compound, space group, system, functional, remark, total magnetic moment per atom [μB/atom]
hexagonal HfMn₆Sn₆ (10-11), "P6/mmm, #191", thickness t = 8.2 Å, AM05, -, 1.10
tetragonal HfZrCo₂Ni₂In₂, "P-4m2, #115", -, BEEF-vdW, -, 0.25
CoPtNiAl, R3m, -, v2-sregTM, -, 0.49
monoclinic Ru₂Co₃Ni₂ (010), "Cm, #8", thickness t = 3.6 Å, PBEsol, -, 0.87
tetragonal MnIn, "P4/mmm, #123", -, BEEF-vdW, -, 1.68
rhombohedral Co₃PtCu₃, "R3m, #160", -, AM05, -, 0.72
orthorhombic Ti₅MnPt₆ (001), "Immm, #71", thickness t = 5.9 Å, BEEF-vdW, doubtful, 0.22
CoCu4, -, "(0001) film, about 10 Å thick ({111} on the underlying cubic axes), with Ag for the outermost Cu", MS-B86bl, -, 0.34